Computed values

[r²SCAN] V4C3N [R-3m]: volume = 8.8 Å³/atom